compound  space group  system  method  remark  ionization potential (IP) [eV]
GeBi2S2Te2  R3m  two-dimensional structure, 1L  rVV10  doubtful  4.84
layered perovskite Sr2TiO4  -  (001) slab, 18.8 Å thin film  HSEsol  -  5.12